Calculated properties

Task: estimate the r2SCAN+rVV10 result for SnHg2Se2 [R-3m, no. 166].
Answer: electron mean free path–resistivity product λρ_0 16.1 10⁻¹⁶ Ω m², resistivity times electron mean free path along the axis where the product is smallest 14.9 10⁻¹⁶ Ω m², ρλ figure of merit along the least favorable axis 19.2 10⁻¹⁶ Ω m² and current spin polarization P (majority minus minority) 0.00 %